Simulation summary

PBEsol run on HfZrO4 (Pc), Ca migration by the interstitial mechanism, an ordered alloy, path: the lowest for long-range travel along one line, charge +2 (remark: depends on the cell's size; a rival form or path lies close; not checked against measurements) finished: migration volume (positive if pressure raises the barrier) = 2.9 Å³, slope of the migration barrier with tensile biaxial strain in the (001) plane = -78 meV/%, slope of the migration barrier with tensile strain under uniaxial stress along [100] = -82 meV/%
r2SCAN+rVV10 run on w-AlN:Sc with Sc at 8.33% of cation sites, (0001) film, +2% epitaxial strain, one Al44Sc4N48 SQS supercell, single-domain state (remark: not checked against measurements) finished: elastic constant C11 = 347 GPa, elastic constant C12 = 119 GPa, elastic constant C13 = 114 GPa, elastic constant C33 = 274 GPa, elastic constant C44 = 125 GPa
HSE06-D3//r2SCAN+rVV10 run on NH2 adsorbed on AlN(0001), with NH2 on three in four of the top Al atoms and NH3 on the rest, coverage 1.00 per nm², intact (remark: not checked against measurements; the slab has an unscreened polarization field) finished: adsorption energy (negative if bound) = -0.18 eV
LDA run on anatase TiO2, (101) film at -1% biaxial strain, space group C2/m, the ideal anatase cell's axes (remark: the same calculation in PBEsol on the r2SCAN+rVV10 structure missed its lab check) finished: optical permittivity along a = 6.80, optical permittivity along b = 6.99, optical permittivity along c = 6.25